Relaxed structures from a DFT study of Ta at the coincidence interface of Cu(111) with Ta-terminated trigonal Ta2N(0001)

They can include metastable forms and reference structures, such as a clean host or a free molecule. Learned potentials proposed many of the starting structures, and made any amorphous part.

A periodic cell (Cu90N18Ta37), relaxed in r2SCAN with the first 31 atoms held:
145
Lattice="8.849 2.1896 0 -6.3207 6.5687 0 0 0 24.4581" pbc="T T T"
N 0.414 4.614 19.546
N 3.371 5.349 19.546
N 1.256 7.543 19.546
N -0.437 1.718 19.59
N 2.528 2.434 19.555
N 5.494 3.158 19.59
N -2.545 3.871 19.59
N -4.647 6.081 19.555
N -1.689 6.802 19.555
Ta 1.271 1.219 20.847
Ta 4.208 1.929 20.847
Ta -2.966 5.6 20.847
Ta 7.206 2.64 20.903
Ta -0.844 3.46 20.903
Ta 2.095 4.14 20.853
Ta 4.999 4.837 20.903
Ta 0.005 6.324 20.853
Ta 2.941 7.042 20.853
Cu 0.53 4.938 23.033
Cu 3.032 5.288 23.033
Cu -3.376 7.295 23.031
Cu 1.479 7.28 23.033
Cu 0.284 0.52 23.115
Cu 1.645 2.766 23.072
Cu 4.096 3.133 23.115
Cu -1.868 5.094 23.115
Cu -4.493 5.151 23.072
Cu -0.961 7.4 23.072
Cu -0.794 2.678 23.284
Cu 6.504 2.988 23.284
Cu 5.651 5.271 23.284
Cu 2.954 2.175 0.712
Cu 1.734 4.359 0.672
Cu 0.374 6.518 0.676
Cu -4.645 6.574 0.715
Cu -2.129 6.553 0.709
Cu 2.924 6.615 0.676
Cu 0.459 2.13 0.802
Cu 5.404 2.163 0.801
Cu 7.935 2.169 0.753
Cu -0.81 4.321 0.754
Cu -3.361 4.435 0.802
Cu 4.228 4.432 0.751
Cu 6.735 4.367 0.873
Cu -0.842 1.436 2.838
Cu 1.691 1.442 2.816
Cu 4.192 1.428 2.815
Cu -2.12 3.644 2.829
Cu 0.431 3.643 2.797
Cu 2.942 3.634 2.783
Cu 5.453 3.623 2.83
Cu -3.391 5.84 2.817
Cu -0.86 5.821 2.782
Cu 1.674 5.824 2.761
Cu 4.187 5.835 2.801
Cu 0.408 7.993 2.803
Cu 2.935 8.015 2.788
Cu 0.404 0.701 4.865
Cu -0.851 2.908 4.856
Cu 1.666 2.908 4.86
Cu 4.195 2.896 4.857
Cu 6.733 2.891 4.863
Cu -4.66 5.076 4.865
Cu -2.12 5.075 4.851
Cu 0.404 5.099 4.863
Cu 2.925 5.086 4.868
Cu 5.456 5.075 4.854
Cu -3.391 7.272 4.863
Cu -0.849 7.272 4.864
Cu 1.674 7.266 4.878
Cu 0.39 2.17 6.905
Cu 2.933 2.177 6.878
Cu 5.473 2.17 6.905
Cu 7.967 2.159 6.944
Cu -3.392 4.31 6.896
Cu -0.85 4.34 6.939
Cu 1.658 4.367 6.948
Cu 4.199 4.362 6.925
Cu 6.739 4.357 6.895
Cu -4.676 6.532 6.895
Cu -2.119 6.497 6.862
Cu 0.4 6.541 6.985
Cu 2.924 6.537 6.979
Cu 4.204 1.347 8.827
Cu 1.663 1.47 8.876
Cu -3.442 5.734 8.854
Cu -0.862 1.454 8.993
Cu -2.127 3.597 8.996
Cu 0.434 3.601 9.039
Cu 2.995 3.64 8.971
Cu 5.514 3.648 8.952
Cu -0.886 5.718 9.02
Cu 2.85 8.052 9.008
Cu 1.661 5.81 9.09
Cu 4.193 5.827 9.069
Cu 0.327 7.986 9.094
Cu -3.443 7.148 10.734
Cu 0.507 0.988 11.075
Ta 4.408 2.61 11.07
Cu 1.889 2.917 11.057
Cu -2.479 4.964 11.091
Cu -4.943 5.253 11.092
Cu 6.948 2.92 11.16
Cu -0.9 3.007 11.158
Cu 0.492 4.93 11.207
Cu 5.421 4.996 11.157
Cu 2.999 5.118 11.197
Cu -0.963 6.836 11.164
Cu 1.503 7.263 11.199
Ta 2.953 0.753 13.236
Ta 4.636 6.538 13.349
Ta 5.916 1.501 13.367
Ta 0.786 2.927 13.359
Ta 3.753 3.687 13.414
Ta 6.715 4.366 13.387
Ta -1.241 5.104 13.363
Ta 1.679 5.847 13.41
Ta 2.506 8.714 13.358
N 2.506 2.404 14.641
N -4.628 6.088 14.623
N -1.709 6.826 14.624
N -0.429 1.688 14.658
N 5.46 3.166 14.688
N -2.532 3.903 14.662
N 0.416 4.621 14.685
N 3.366 5.411 14.71
N 1.267 7.549 14.697
Ta 1.26 1.221 15.926
Ta 4.202 1.944 15.928
Ta -0.851 3.414 15.938
Ta 2.099 4.139 15.939
Ta -2.958 5.612 15.919
Ta -0.012 6.336 15.937
Ta 7.161 2.689 15.957
Ta 5.05 4.882 15.955
Ta 2.946 7.076 15.962
Ta 5.89 1.46 18.292
Ta 8.842 2.194 18.3
Ta 0.836 2.911 18.287
Ta 3.791 3.642 18.291
Ta 6.737 4.375 18.316
Ta -1.275 5.101 18.289
Ta 1.679 5.834 18.28
Ta 4.636 6.564 18.295
Ta -3.378 7.292 18.282

A periodic cell (Cu90N18Ta37), relaxed in r2SCAN with the first 31 atoms held:
145
Lattice="8.849 2.1896 0 -6.3207 6.5687 0 0 0 24.4581" pbc="T T T"
N 0.414 4.614 19.546
N 3.371 5.349 19.546
N 1.256 7.543 19.546
N -0.437 1.718 19.59
N 2.528 2.434 19.555
N 5.494 3.158 19.59
N -2.545 3.871 19.59
N -4.647 6.081 19.555
N -1.689 6.802 19.555
Ta 1.271 1.219 20.847
Ta 4.208 1.929 20.847
Ta -2.966 5.6 20.847
Ta 7.206 2.64 20.903
Ta -0.844 3.46 20.903
Ta 2.095 4.14 20.853
Ta 4.999 4.837 20.903
Ta 0.005 6.324 20.853
Ta 2.941 7.042 20.853
Cu 0.53 4.938 23.033
Cu 3.032 5.288 23.033
Cu -3.376 7.295 23.031
Cu 1.479 7.28 23.033
Cu 0.284 0.52 23.115
Cu 1.645 2.766 23.072
Cu 4.096 3.133 23.115
Cu -1.868 5.094 23.115
Cu -4.493 5.151 23.072
Cu -0.961 7.4 23.072
Cu -0.794 2.678 23.284
Cu 6.504 2.988 23.284
Cu 5.651 5.271 23.284
Cu 2.957 2.181 0.711
Cu 1.736 4.364 0.675
Cu 4.232 4.442 0.75
Cu 0.375 6.527 0.671
Cu -4.64 6.581 0.712
Cu -2.125 6.559 0.713
Cu 2.929 6.622 0.675
Cu 0.464 2.135 0.798
Cu 5.406 2.173 0.801
Cu 7.937 2.176 0.754
Cu -0.806 4.328 0.752
Cu -3.357 4.443 0.802
Cu 6.738 4.378 0.875
Cu -0.834 1.449 2.834
Cu 4.197 1.443 2.814
Cu 1.698 1.453 2.816
Cu 0.432 3.648 2.796
Cu 2.951 3.649 2.776
Cu 5.459 3.64 2.833
Cu -2.114 3.663 2.835
Cu -0.852 5.833 2.785
Cu 1.677 5.837 2.751
Cu 4.194 5.849 2.805
Cu -3.384 5.852 2.819
Cu 0.412 8.006 2.8
Cu 2.944 8.028 2.783
Cu 1.685 2.927 4.848
Cu 0.419 0.719 4.858
Cu -0.851 2.919 4.862
Cu 4.204 2.919 4.858
Cu 6.742 2.912 4.856
Cu -4.649 5.097 4.869
Cu -2.111 5.104 4.87
Cu 0.415 5.101 4.854
Cu 2.926 5.108 4.857
Cu 5.465 5.103 4.863
Cu -3.377 7.292 4.87
Cu -0.845 7.29 4.859
Cu 1.683 7.285 4.861
Cu 0.417 2.2 6.877
Cu 2.956 2.203 6.889
Cu 5.485 2.196 6.892
Cu 7.988 2.184 6.919
Cu -3.384 4.354 6.918
Cu -0.848 4.351 6.944
Cu 4.197 4.4 6.913
Cu 6.728 4.376 6.911
Cu -2.104 6.543 6.901
Cu 0.409 6.536 6.926
Cu -4.659 6.561 6.903
Cu 1.675 4.378 6.957
Cu 2.932 6.568 6.971
Cu 4.251 1.436 8.876
Cu -0.831 1.521 8.934
Cu 1.69 1.508 8.877
Cu -3.421 5.809 8.891
Cu -2.143 3.614 9.022
Cu 0.447 3.63 9.048
Cu 3.005 3.68 8.98
Cu 5.466 3.653 8.966
Cu -0.879 5.744 9.01
Cu 0.378 7.964 8.967
Cu 2.865 8.097 9.024
Cu 1.672 5.82 9.063
Cu 4.197 5.886 9.059
Cu -3.365 7.292 10.76
Cu 4.31 2.708 11.035
Cu 0.565 1.052 11.069
Ta 6.858 2.874 11.117
Cu 1.927 3.014 11.069
Cu -2.422 5.048 11.089
Cu -4.84 5.342 11.112
Cu -0.942 7.029 11.082
Cu -0.886 3.074 11.171
Cu 0.453 5.027 11.194
Cu 5.388 5.053 11.158
Cu 3.027 5.168 11.191
Cu 1.619 7.204 11.163
Ta -3.389 7.288 13.263
Ta 2.515 8.719 13.347
Ta 5.892 1.48 13.371
Ta -2.12 2.205 13.425
Ta 0.806 2.93 13.357
Ta 3.771 3.667 13.354
Ta -1.245 5.123 13.367
Ta 1.686 5.819 13.405
Ta 4.633 6.538 13.378
N 2.519 2.417 14.638
N -4.624 6.092 14.644
N -0.419 1.679 14.653
N 5.455 3.163 14.677
N -2.537 3.94 14.683
N 0.415 4.615 14.688
N 3.366 5.352 14.691
N -1.728 6.812 14.652
N 1.254 7.541 14.673
Ta 1.258 1.218 15.928
Ta 4.197 1.947 15.934
Ta 7.158 2.676 15.943
Ta -0.855 3.406 15.94
Ta 2.097 4.134 15.942
Ta -2.962 5.609 15.939
Ta -0.013 6.33 15.941
Ta 2.944 7.062 15.946
Ta 5.046 4.873 15.952
Ta 2.944 0.728 18.289
Ta 5.892 1.459 18.291
Ta 8.845 2.191 18.293
Ta 0.834 2.911 18.29
Ta 3.792 3.641 18.294
Ta 6.736 4.374 18.312
Ta -1.275 5.1 18.29
Ta 1.679 5.834 18.282
Ta 4.634 6.563 18.294

A periodic cell (Cu90N18Ta37), relaxed in r2SCAN with the first 31 atoms held:
145
Lattice="8.849 2.1896 0 -6.3207 6.5687 0 0 0 24.4581" pbc="T T T"
N 0.414 4.614 19.546
N 3.371 5.349 19.546
N 1.256 7.543 19.546
N -0.437 1.718 19.59
N 2.528 2.434 19.555
N 5.494 3.158 19.59
N -2.545 3.871 19.59
N -4.647 6.081 19.555
N -1.689 6.802 19.555
Ta 1.271 1.219 20.847
Ta 4.208 1.929 20.847
Ta -2.966 5.6 20.847
Ta 7.206 2.64 20.903
Ta -0.844 3.46 20.903
Ta 2.095 4.14 20.853
Ta 4.999 4.837 20.903
Ta 0.005 6.324 20.853
Ta 2.941 7.042 20.853
Cu 0.53 4.938 23.033
Cu 3.032 5.288 23.033
Cu -3.376 7.295 23.031
Cu 1.479 7.28 23.033
Cu 0.284 0.52 23.115
Cu 1.645 2.766 23.072
Cu 4.096 3.133 23.115
Cu -1.868 5.094 23.115
Cu -4.493 5.151 23.072
Cu -0.961 7.4 23.072
Cu -0.794 2.678 23.284
Cu 6.504 2.988 23.284
Cu 5.651 5.271 23.284
Cu 2.966 2.19 0.712
Cu -0.794 4.34 0.747
Cu 1.746 4.375 0.674
Cu 0.386 6.537 0.676
Cu -4.635 6.591 0.709
Cu -2.114 6.569 0.712
Cu 2.938 6.632 0.675
Cu 0.471 2.149 0.8
Cu 5.415 2.181 0.805
Cu 7.946 2.186 0.756
Cu 4.24 4.446 0.75
Cu -3.346 4.454 0.798
Cu -2.103 2.198 0.876
Cu -0.82 1.468 2.836
Cu 1.711 1.472 2.813
Cu 4.212 1.46 2.818
Cu -2.092 3.685 2.828
Cu 0.448 3.674 2.796
Cu 2.964 3.665 2.78
Cu 5.476 3.655 2.835
Cu -3.373 5.873 2.809
Cu -0.834 5.854 2.784
Cu 1.696 5.856 2.756
Cu 4.212 5.864 2.797
Cu 0.429 8.026 2.808
Cu 2.958 8.045 2.79
Cu 1.696 2.95 4.849
Cu 0.433 0.742 4.863
Cu 2.958 0.747 4.866
Cu -0.828 2.948 4.857
Cu 4.226 2.941 4.857
Cu 6.765 2.937 4.87
Cu -4.628 5.114 4.86
Cu -2.096 5.14 4.852
Cu 0.439 5.142 4.862
Cu 2.956 5.13 4.857
Cu 5.5 5.129 4.852
Cu -0.818 7.319 4.868
Cu 1.704 7.312 4.878
Cu -2.079 2.22 6.932
Cu 0.419 2.22 6.889
Cu 2.968 2.227 6.875
Cu 5.514 2.23 6.91
Cu -3.35 4.388 6.907
Cu -0.836 4.403 6.902
Cu 1.701 4.41 6.936
Cu 4.262 4.43 6.892
Cu -4.646 6.577 6.887
Cu -2.083 6.589 6.894
Cu 8.007 2.212 6.952
Cu 0.442 6.589 6.978
Cu 2.96 6.586 6.976
Cu 1.683 1.528 8.864
Cu 4.272 1.486 8.88
Cu 3.101 3.71 8.902
Cu -3.395 5.846 8.877
Cu -0.829 1.516 9.014
Cu -2.1 3.661 9.01
Cu 0.421 3.675 8.975
Cu 5.552 3.681 8.999
Cu -0.863 5.802 8.988
Cu 2.898 8.095 9.016
Cu 1.719 5.824 9.103
Cu 4.258 5.915 9.052
Cu 0.405 8.031 9.065
Cu 2.984 0.772 10.742
Cu 0.503 1.044 11.078
Cu 4.525 2.751 11.087
Ta 1.968 3.142 11.074
Cu -2.424 5.047 11.072
Cu -4.809 5.454 11.12
Cu -0.98 7.065 11.077
Cu 6.917 2.956 11.166
Cu -0.861 3.084 11.187
Cu 5.471 5.03 11.159
Cu 0.391 5.153 11.156
Cu 3.121 5.395 11.204
Cu 1.573 7.36 11.195
Ta 2.922 0.761 13.249
Ta 5.916 1.48 13.349
Ta 0.782 2.914 13.433
Ta 3.743 3.679 13.37
Ta 6.72 4.373 13.401
Ta -1.257 5.137 13.351
Ta 1.677 5.825 13.378
Ta 4.637 6.559 13.366
Ta 2.514 8.713 13.359
N -4.629 6.093 14.647
N -1.709 6.83 14.636
N -0.456 1.643 14.684
N 2.526 2.412 14.674
N 5.464 3.147 14.667
N -2.528 3.908 14.658
N 0.405 4.645 14.688
N 3.357 5.368 14.683
N 1.246 7.535 14.677
Ta 1.253 1.204 15.941
Ta 4.206 1.939 15.94
Ta -0.854 3.402 15.935
Ta 2.096 4.137 15.947
Ta 5.047 4.862 15.932
Ta -2.957 5.598 15.92
Ta -0.014 6.327 15.948
Ta 2.941 7.054 15.943
Ta 7.147 2.669 15.956
Ta 5.889 1.458 18.3
Ta 8.843 2.19 18.296
Ta 0.833 2.911 18.288
Ta 3.791 3.641 18.291
Ta 6.735 4.374 18.31
Ta -1.277 5.098 18.289
Ta 1.679 5.835 18.283
Ta 4.633 6.562 18.288
Ta -3.378 7.291 18.285

A periodic cell (Cu90N18Ta37), relaxed in r2SCAN with the first 31 atoms held:
145
Lattice="8.849 2.1896 0 -6.3207 6.5687 0 0 0 24.4581" pbc="T T T"
N 0.414 4.614 19.546
N 3.371 5.349 19.546
N 1.256 7.543 19.546
N -0.437 1.718 19.59
N 2.528 2.434 19.555
N 5.494 3.158 19.59
N -2.545 3.871 19.59
N -4.647 6.081 19.555
N -1.689 6.802 19.555
Ta 1.271 1.219 20.847
Ta 4.208 1.929 20.847
Ta -2.966 5.6 20.847
Ta 7.206 2.64 20.903
Ta -0.844 3.46 20.903
Ta 2.095 4.14 20.853
Ta 4.999 4.837 20.903
Ta 0.005 6.324 20.853
Ta 2.941 7.042 20.853
Cu 0.53 4.938 23.033
Cu 3.032 5.288 23.033
Cu -3.376 7.295 23.031
Cu 1.479 7.28 23.033
Cu 0.284 0.52 23.115
Cu 1.645 2.766 23.072
Cu 4.096 3.133 23.115
Cu -1.868 5.094 23.115
Cu -4.493 5.151 23.072
Cu -0.961 7.4 23.072
Cu -0.794 2.678 23.284
Cu 6.504 2.988 23.284
Cu 5.651 5.271 23.284
Cu 2.946 2.198 0.712
Cu -0.815 4.344 0.749
Cu 1.728 4.381 0.672
Cu 4.221 4.456 0.75
Cu 0.367 6.545 0.673
Cu -4.65 6.598 0.71
Cu -2.132 6.577 0.705
Cu 2.921 6.638 0.668
Cu 0.451 2.155 0.8
Cu 5.395 2.191 0.801
Cu 7.928 2.194 0.753
Cu -3.364 4.459 0.797
Cu -2.12 2.203 0.877
Cu 1.664 5.869 2.748
Cu -0.853 1.477 2.839
Cu 1.676 1.486 2.808
Cu 4.178 1.476 2.813
Cu -2.13 3.693 2.832
Cu 0.415 3.682 2.792
Cu 2.93 3.678 2.779
Cu 5.442 3.671 2.837
Cu -3.398 5.886 2.806
Cu -0.871 5.867 2.775
Cu 4.179 5.878 2.798
Cu 0.394 8.04 2.801
Cu 2.926 8.055 2.778
Cu 1.646 2.966 4.847
Cu 0.39 5.156 4.842
Cu 0.39 0.751 4.856
Cu 2.907 0.774 4.854
Cu -0.877 2.961 4.853
Cu 4.179 2.962 4.864
Cu 6.717 2.955 4.873
Cu -4.662 5.141 4.851
Cu 2.911 5.147 4.852
Cu 5.443 5.145 4.87
Cu -2.138 5.151 4.855
Cu -0.868 7.34 4.853
Cu 1.661 7.33 4.858
Cu -2.145 2.241 6.929
Cu 0.353 2.227 6.873
Cu 5.451 2.249 6.913
Cu 7.951 2.228 6.948
Cu 2.899 2.263 6.882
Cu -3.401 4.413 6.926
Cu -0.882 4.415 6.902
Cu 1.642 4.433 6.92
Cu 4.178 4.448 6.934
Cu -4.691 6.606 6.897
Cu -2.157 6.618 6.862
Cu 0.384 6.616 6.926
Cu 2.93 6.624 6.928
Cu 1.6 1.547 8.86
Cu 4.166 1.516 8.861
Cu -3.449 5.885 8.9
Cu -0.942 5.855 8.916
Cu -0.924 1.515 9.009
Cu -2.148 3.694 9.03
Cu 0.381 3.662 8.964
Cu 2.953 3.741 8.984
Cu 5.458 3.716 8.986
Cu 1.689 5.904 8.982
Cu 2.857 8.126 9.019
Cu 4.197 5.94 9.057
Cu 0.334 8.036 9.056
Cu 2.831 0.831 10.764
Cu 4.304 2.866 10.987
Cu -1.107 7.233 11.027
Cu 0.407 1.057 11.087
Cu 1.878 3.035 11.059
Cu -2.431 5.144 11.091
Ta 0.37 5.173 11.11
Cu -4.844 5.406 11.132
Cu 6.73 2.94 11.154
Cu -0.945 3.013 11.164
Cu 5.419 5.106 11.171
Cu 3.028 5.274 11.182
Cu 1.591 7.438 11.189
Ta 3.757 3.674 13.326
Ta -3.387 7.293 13.273
Ta -0.392 8.026 13.343
Ta 0.809 2.93 13.376
Ta 6.737 4.365 13.397
Ta -1.252 5.095 13.384
Ta 1.697 5.847 13.44
Ta 4.631 6.534 13.38
Ta 2.526 8.741 13.381
N 2.529 2.422 14.639
N 5.449 3.155 14.646
N -4.622 6.085 14.648
N -1.697 6.829 14.635
N -0.432 1.691 14.678
N -2.536 3.865 14.681
N 0.419 4.612 14.718
N 3.395 5.321 14.703
N 1.246 7.557 14.697
Ta 1.263 1.209 15.919
Ta 4.205 1.941 15.92
Ta 7.153 2.673 15.949
Ta -2.947 5.595 15.915
Ta 2.947 7.049 15.935
Ta -0.852 3.393 15.965
Ta 2.112 4.119 15.961
Ta 5.055 4.853 15.956
Ta -0.011 6.329 15.954
Ta 5.891 1.459 18.29
Ta 8.845 2.189 18.288
Ta 0.836 2.908 18.293
Ta 3.792 3.638 18.298
Ta 6.737 4.372 18.32
Ta -1.276 5.101 18.294
Ta 1.681 5.834 18.284
Ta 4.635 6.563 18.286
Ta -3.377 7.291 18.277

A periodic cell (Cu90N18Ta37), relaxed in r2SCAN with the first 31 atoms held:
145
Lattice="8.849 2.1896 0 -6.3207 6.5687 0 0 0 24.4581" pbc="T T T"
N 0.414 4.614 19.546
N 3.371 5.349 19.546
N 1.256 7.543 19.546
N -0.437 1.718 19.59
N 2.528 2.434 19.555
N 5.494 3.158 19.59
N -2.545 3.871 19.59
N -4.647 6.081 19.555
N -1.689 6.802 19.555
Ta 1.271 1.219 20.847
Ta 4.208 1.929 20.847
Ta -2.966 5.6 20.847
Ta 7.206 2.64 20.903
Ta -0.844 3.46 20.903
Ta 2.095 4.14 20.853
Ta 4.999 4.837 20.903
Ta 0.005 6.324 20.853
Ta 2.941 7.042 20.853
Cu 0.53 4.938 23.033
Cu 3.032 5.288 23.033
Cu -3.376 7.295 23.031
Cu 1.479 7.28 23.033
Cu 0.284 0.52 23.115
Cu 1.645 2.766 23.072
Cu 4.096 3.133 23.115
Cu -1.868 5.094 23.115
Cu -4.493 5.151 23.072
Cu -0.961 7.4 23.072
Cu -0.794 2.678 23.284
Cu 6.504 2.988 23.284
Cu 5.651 5.271 23.284
Cu 2.953 2.185 0.709
Cu 1.734 4.364 0.676
Cu 0.375 6.528 0.676
Cu -4.642 6.579 0.71
Cu -2.123 6.561 0.709
Cu 2.928 6.623 0.676
Cu 0.461 2.139 0.806
Cu 5.405 2.175 0.805
Cu 7.936 2.179 0.754
Cu -0.808 4.329 0.754
Cu -3.357 4.442 0.805
Cu 4.229 4.439 0.753
Cu 6.736 4.379 0.88
Cu -0.84 1.449 2.846
Cu 1.694 1.446 2.813
Cu 4.187 1.449 2.811
Cu 2.943 3.646 2.787
Cu 5.456 3.642 2.845
Cu -2.114 3.663 2.845
Cu 0.428 3.651 2.805
Cu -0.853 5.836 2.788
Cu 1.677 5.836 2.756
Cu 4.194 5.849 2.804
Cu -3.377 5.858 2.813
Cu 0.409 8.011 2.804
Cu 2.941 8.029 2.787
Cu 1.668 2.906 4.85
Cu -4.634 5.105 4.849
Cu -0.859 7.306 4.849
Cu 0.407 0.715 4.876
Cu 2.939 0.727 4.874
Cu -0.852 2.919 4.881
Cu 4.196 2.925 4.875
Cu 6.733 2.913 4.88
Cu -2.106 5.109 4.877
Cu 0.414 5.111 4.861
Cu 2.934 5.105 4.859
Cu 5.465 5.106 4.88
Cu 1.677 7.29 4.86
Cu 0.387 2.18 6.924
Cu 2.943 2.197 6.9
Cu 5.469 2.208 6.925
Cu 1.677 4.35 6.928
Cu -3.367 4.362 6.925
Cu 6.728 4.376 6.941
Cu -4.66 6.567 6.9
Cu -2.114 6.555 6.9
Cu 0.381 6.576 6.928
Cu 2.959 6.583 6.927
Cu 7.967 2.177 6.957
Cu -0.835 4.358 6.956
Cu 4.206 4.404 6.955
Cu 4.241 1.415 8.895
Cu 1.689 1.514 8.895
Cu -3.441 5.822 8.897
Cu -0.88 1.478 9.025
Cu -2.126 3.614 9.025
Cu 3.071 3.637 9.016
Cu 5.495 3.658 9.024
Cu -0.933 5.725 9.019
Cu 2.879 8.147 9.017
Cu 0.443 3.566 9.098
Ta 1.672 5.838 9.08
Cu 4.254 5.908 9.097
Cu 0.318 8.038 9.098
Cu 2.938 0.73 10.769
Cu 0.519 1.156 11.113
Cu 4.513 2.612 11.112
Cu 2.092 3.021 11.14
Cu -2.542 4.991 11.114
Cu -4.943 5.425 11.142
Cu -0.979 6.886 11.143
Cu 6.911 2.938 11.178
Cu -0.96 3.07 11.178
Cu 0.494 4.941 11.249
Cu 5.386 4.943 11.178
Cu 3.041 5.272 11.247
Cu 1.484 7.313 11.247
Ta 2.936 0.733 13.249
Ta 5.917 1.484 13.364
Ta 0.797 2.939 13.362
Ta 3.759 3.671 13.366
Ta 6.73 4.383 13.39
Ta -1.251 5.121 13.369
Ta 1.674 5.841 13.4
Ta 4.626 6.534 13.363
Ta 2.509 8.735 13.369
N 2.513 2.417 14.636
N -4.628 6.092 14.636
N -1.712 6.829 14.636
N -0.431 1.698 14.662
N 5.458 3.171 14.662
N -2.532 3.902 14.663
N 0.414 4.626 14.691
N 3.358 5.359 14.691
N 1.251 7.542 14.691
Ta 1.257 1.219 15.923
Ta 4.2 1.948 15.923
Ta 7.151 2.684 15.946
Ta -0.854 3.409 15.946
Ta 2.098 4.134 15.946
Ta 5.05 4.871 15.946
Ta -2.96 5.607 15.922
Ta -0.015 6.333 15.946
Ta 2.945 7.064 15.946
Ta 5.891 1.461 18.289
Ta 8.844 2.191 18.29
Ta 0.834 2.91 18.288
Ta 3.791 3.641 18.29
Ta 6.736 4.374 18.317
Ta -1.276 5.101 18.29
Ta 1.678 5.835 18.287
Ta 4.634 6.563 18.289
Ta -3.377 7.293 18.283

A periodic cell (Cu90N18Ta37), relaxed in r2SCAN with the first 31 atoms held:
145
Lattice="8.849 2.1896 0 -6.3207 6.5687 0 0 0 24.4581" pbc="T T T"
N 0.414 4.614 19.546
N 3.371 5.349 19.546
N 1.256 7.543 19.546
N -0.437 1.718 19.59
N 2.528 2.434 19.555
N 5.494 3.158 19.59
N -2.545 3.871 19.59
N -4.647 6.081 19.555
N -1.689 6.802 19.555
Ta 1.271 1.219 20.847
Ta 4.208 1.929 20.847
Ta -2.966 5.6 20.847
Ta 7.206 2.64 20.903
Ta -0.844 3.46 20.903
Ta 2.095 4.14 20.853
Ta 4.999 4.837 20.903
Ta 0.005 6.324 20.853
Ta 2.941 7.042 20.853
Cu 0.53 4.938 23.033
Cu 3.032 5.288 23.033
Cu -3.376 7.295 23.031
Cu 1.479 7.28 23.033
Cu 0.284 0.52 23.115
Cu 1.645 2.766 23.072
Cu 4.096 3.133 23.115
Cu -1.868 5.094 23.115
Cu -4.493 5.151 23.072
Cu -0.961 7.4 23.072
Cu -0.794 2.678 23.284
Cu 6.504 2.988 23.284
Cu 5.651 5.271 23.284
Cu 2.954 2.182 0.713
Cu -0.809 4.325 0.749
Cu 1.736 4.366 0.671
Cu 0.371 6.528 0.671
Cu -4.644 6.582 0.715
Cu -2.128 6.561 0.713
Cu 2.927 6.623 0.676
Cu 0.46 2.138 0.806
Cu 5.404 2.172 0.802
Cu 7.936 2.177 0.754
Cu -3.359 4.443 0.802
Cu 4.228 4.44 0.753
Cu 6.736 4.378 0.877
Cu -0.838 1.448 2.839
Cu 4.191 1.442 2.817
Cu 1.692 1.454 2.824
Cu 2.944 3.648 2.782
Cu 5.455 3.638 2.833
Cu -2.118 3.661 2.837
Cu 0.436 3.658 2.795
Cu -0.857 5.827 2.777
Cu 1.67 5.841 2.75
Cu -3.388 5.853 2.823
Cu 4.19 5.85 2.803
Cu 0.408 8.008 2.803
Cu 2.94 8.029 2.792
Cu -0.841 2.926 4.847
Cu 2.917 5.114 4.847
Cu -0.851 7.278 4.845
Cu 0.41 0.721 4.876
Cu 1.675 2.927 4.865
Cu 4.194 2.917 4.856
Cu 6.737 2.91 4.863
Cu -4.657 5.097 4.876
Cu -2.118 5.1 4.87
Cu 0.411 5.115 4.863
Cu 5.458 5.102 4.86
Cu -3.384 7.291 4.88
Cu 1.674 7.292 4.876
Cu -2.098 2.202 6.895
Cu 0.408 2.197 6.91
Cu 2.945 2.207 6.904
Cu 5.47 2.169 6.883
Cu -3.386 4.35 6.92
Cu -0.836 4.364 6.931
Cu 4.179 4.407 6.907
Cu -2.116 6.535 6.9
Cu -4.671 6.563 6.914
Cu 7.968 2.188 6.955
Cu 1.662 4.391 6.953
Cu 0.406 6.557 6.963
Cu 2.923 6.577 6.976
Cu 4.231 1.381 8.902
Cu 1.686 1.496 8.9
Cu -3.436 5.8 8.897
Cu -0.809 1.499 9.01
Ta 5.484 3.641 9.046
Cu -2.116 3.684 9.008
Cu 2.944 3.665 8.993
Cu -0.851 5.762 9.012
Cu 2.87 8.095 9.037
Cu 0.429 3.62 9.069
Cu 1.68 5.818 9.085
Cu 4.177 5.907 9.096
Cu 0.4 7.958 9.074
Cu -3.408 7.266 10.776
Cu 0.506 1.117 11.119
Cu 2.061 2.983 11.127
Cu -2.517 4.989 11.105
Cu -0.985 6.892 11.146
Cu 4.463 2.567 11.164
Cu 6.898 2.909 11.182
Cu -0.961 3.046 11.164
Cu 0.486 4.949 11.194
Cu 5.373 4.971 11.249
Cu 3.008 5.23 11.201
Cu -4.924 5.39 11.159
Cu 1.505 7.284 11.207
Ta 2.937 0.73 13.267
Ta 0.8 2.941 13.347
Ta -1.237 5.119 13.344
Ta 5.915 1.476 13.371
Ta 3.751 3.679 13.363
Ta 6.736 4.372 13.403
Ta 1.669 5.834 13.393
Ta 4.625 6.543 13.397
Ta 2.513 8.719 13.37
N 2.515 2.419 14.635
N -4.626 6.097 14.647
N -1.708 6.822 14.638
N -0.42 1.694 14.658
N 5.451 3.166 14.664
N -2.518 3.907 14.661
N 0.411 4.619 14.687
N 3.354 5.356 14.692
N 1.251 7.539 14.69
Ta 1.259 1.218 15.924
Ta 4.204 1.95 15.924
Ta 7.152 2.682 15.944
Ta -0.853 3.408 15.948
Ta 2.099 4.133 15.944
Ta 5.051 4.869 15.943
Ta -2.955 5.606 15.927
Ta -0.013 6.33 15.944
Ta 2.946 7.063 15.945
Ta 5.892 1.461 18.289
Ta 8.844 2.191 18.291
Ta 0.835 2.911 18.291
Ta 3.792 3.64 18.292
Ta 6.735 4.373 18.314
Ta -1.276 5.101 18.294
Ta 1.679 5.835 18.284
Ta 4.634 6.562 18.288
Ta -3.377 7.292 18.283
